Simulation summary

We ran DFT-r2SCAN on scandium monogermanide (Cmcm) and found that its perceptual lightness L* is 72, its a* (CIELAB colour) is -2, its b* (CIELAB color) is 1 and its CIELAB chroma C* is 3.

We ran DFT-r2SCAN on NbNi8RhAl2 (P4/mmm) and found that its perceptual lightness L* is 84, its a* (CIELAB colour) is 1, its b* (CIELAB color) is 5 and its CIELAB chroma C* is 5.